First-principles data

Task: estimate the r²SCAN+U result for K4NpO5 (space group P-1).
Answer: mean atoms-in-molecules (AIM) charge on K 0.83 e, mean atoms-in-molecules (AIM) charge on Np 2.74 e and mean atoms-in-molecules (AIM) charge on O -1.21 e

Task: estimate the r²SCAN result for Ni5Si3 (space group P63/mcm).
Answer: mean atoms-in-molecules (AIM) charge on Ni -0.24 e and mean atoms-in-molecules (AIM) charge on Si 0.39 e